Computed values

| Compound | Symmetry | System | Theory | Remark | Result |
|---|---|---|---|---|---|
| VFe₂Co | P4/mmm | - | MACE-MPA-0 (machine-learned potential) | without LO-TO splitting | highest-frequency Γ mode without LO–TO splitting 230 cm-1 |
| PbSbO₂Br | I4mm | (100) facet, 5.9 Å thin film | PBE | - | E_surf 0.39 J/m^2 |
| InGaTe2 | P63mc | sheet, 3 layers | r2SCAN+D3(BJ)-ATM | doubtful | ionization potential 4.89 eV |
| Hf₂W₂N₅ | C2/m | (010) facet, 8.5 Å thin film | PBEsol | - | work function 3.11 eV |